Compound; Case; Method; Remark; Result
clean TiN(100); "reaction [C4H9S]* + MoO2(acac)2 → acac* + [C4H9S]MoO2(acac) (MoO2(acac)2 = bis(acetylacetonato)dioxomolybdenum) at a full inhibitor layer of butanethiol (bound by BuSH → C4H9S* + ½ H2; 5.6 per nm²), 1.78 nm² supercell"; rev-vdW-DF2//r2SCAN+rVV10; "not checked against measurements; from a constrained structure, not a true saddle; its electronic state is in doubt; the reference layer relaxed to a lower form"; "apparent barrier (transition state vs. separated reactants) 6.58 eV; Ea from the adsorbed state 7.12 eV"
hydroxylated (-111) surface of monoclinic HfO2 with terminal and bridging OH coverages of 2.3 and 2.3 nm⁻², respectively; "reaction Hf(NEtMe)4 → Hf(NEtMe)3* + NEtMe* (with further changes of bonds; Hf(NEtMe)4 = tetrakis(ethylmethylamido)hafnium), supercell area 1.31 nm², p_gas = 10 Pa"; transition-state theory on r2SCAN+rVV10; "this method missed its lab check on sticking probabilities; crowded by its periodic images; other bonds change too; the product can fall back, so it assumes a further step that takes 1 s; with estimated vibrations"; "log10(r_net / s⁻¹) per site at 150 °C, competing reactions neglected 3.5; log10(r_net / s⁻¹) per site at 250 °C, competing reactions neglected 4.0; log10(r_net / s⁻¹) per site at 350 °C, competing reactions neglected 3.1; log10(r_net / s⁻¹) per site at 450 °C, competing reactions neglected -0.3"